Calculated properties

TaCo₇ (P4/mmm) was studied in DFT-LDA, where its total magnetic moment per atom equals 1.1 μB per atom.

CrI2 (P21) (-3% uniaxial strain along [100]) was studied in TPSS, where its total magnetic moment per atom equals 0.0 μB per atom.